Simulation summary

| crystal | symmetry | case | theory | remark | result |
|---|---|---|---|---|---|
| Sc3InO | R-3m | P substituting for O, 1 in 7 | optPBE-vdW | doubtful: it includes the strain energy of another functional's geometry | substitution energy 4.29 eV |
| tetragonal strontium titanate | I4/mcm, #140 | arsenic replacing titanium (As<sub>Ti</sub>), 1-in-8 replacement | HSE06 | doubtful | net spin moment of the cell 0.000 μB; largest spin moment on one atom 0.004 μB |
| tetragonal Ca<sub>4</sub>YIn<sub>5</sub> | P4/mmm, #123 | (110)-oriented surface, film thickness 5.4 Å | HSE06 | - | calculated band gap 0.00 eV |
| orthorhombic ordered Ti<sub>4</sub>Sn<sub>0.5</sub>Ge<sub>0.5</sub>N<sub>2</sub>O | Imm2, #44 | - | PBEsol | - | longitudinal speed of sound in a polycrystal 7.554 km/s; transverse speed of sound in a polycrystal 4.237 km/s; elastic Debye temperature 623.6 K |
| tetragonal AgIn<sub>3</sub>P<sub>2</sub>Te<sub>2</sub> | P-4m2, #115 | - | PET-MAD-S 1.6 (machine-learned potential) | - | formation energy -0.36 eV per atom |
| monoclinic PdNi | C2/m, #12 | (001)-oriented surface, film thickness 13.0 Å | PBEsol | - | surface energy 2.08 J/m² |
| Ni3P | Cmcm | - | LDA | - | density of states within about 0.2 eV of the Fermi level 0.437 states/eV per atom |
| rhombohedral Sc<sub>4</sub>Ru<sub>2</sub>ZnGa | R-3m, #166 | (11-20)-oriented surface, film thickness 6.9 Å | r2SCAN | - | calculated band gap 0.00 eV |
| BaPt2Zn2 | I4/mmm | neutral Pt interstitial, 25-atom cell | r2SCAN | - | density of states within about 0.4 eV of the Fermi level 0.332 states/eV per atom |
| LaYNi2Ge4 | Amm2 | - | HSE06 | - | density of states within about 0.2 eV of the Fermi level 0.344 states/eV per atom |
| monoclinic Sc<sub>6</sub>Te<sub>4</sub>S | C2/m, #12 | - | PBEsol | - | volume 24.1 Å³ per atom |
| tetragonal TiCu<sub>8</sub> | I4/mmm, #139 | platinum replacing copper (Pt<sub>Cu</sub>) (next to 10 Cu and 2 Ti), 1-in-24 replacement | r2SCAN | - | substitution energy -1.42 eV |
| monoclinic ordered Zn<sub>0.3</sub>Cd<sub>0.1</sub>Hg<sub>0.6</sub>S<sub>0.2</sub>Te<sub>0.8</sub> | Cm, #8 | - | r2SCAN | - | formation energy -0.34 eV per atom |
| MgYPd | Pnma | - | PET-MAD-S 1.6 (machine-learned potential) | without LO-TO splitting | highest zone-center phonon frequency 267 cm⁻¹ |
| MgSn2O3 | C2/m | - | r2SCANh | - | calculated band gap 2.50 eV |
| tetragonal ordered CdSe<sub>0.6</sub>Te<sub>0.4</sub> | I-4m2, #119 | (100)-oriented surface, film thickness 4.4 Å | LDA | - | ionization potential 5.65 eV |
| trigonal lithium hexafluorozirconate | - | (10-11)-oriented surface, film thickness 6.3 Å | HSE06 | - | mean distance to the nearest neighbour 1.894 Å; distance between the film's outermost nuclei 7.002 Å; shortest distance between two atoms 1.840 Å |
| triclinic Cu<sub>10</sub>In<sub>5</sub>B<sub>5</sub>AsS<sub>19</sub> | P1, #1 | - | PBEsol+D3(BJ)+U | - | largest spin moment on one atom 0.183 μB |
| Cd5SeTe4 | I-4m2 | - | r2SCAN | - | mean electron effective mass 0.09 electron masses |
| tetragonal CuAgTlAlS<sub>4</sub> | I-4, #82 | - | MACE-MPA-0+D3(BJ) (machine-learned potential) | - | elastic Debye temperature 219.0 K |
| Bi3SbGa2Te9 | Cm | sheet, 1 layer | r2SCAN | doubtful | electron affinity 4.60 eV |
| trigonal Ti<sub>2</sub>SiMoC<sub>4</sub> | P3m1, #156 | nitrogen replacing carbon (N<sub>C</sub>) (next to 1 Si and 3 Ti), 1-in-16 replacement | r2SCAN | - | density of states within about 0.4 eV of the Fermi level 0.336 states/eV per atom |
| tetragonal FeCo<sub>2</sub>Pt | I-4m2, #119 | - | HSE06 | - | calculated band gap 0.00 eV |
| triclinic HfNiZn<sub>11</sub> | P-1, #2 | neutral oxygen in an interstitial position (O<sub>i</sub>), 26-atom host supercell | r2SCAN | - | density of states within about 0.4 eV of the Fermi level 0.283 states/eV per atom |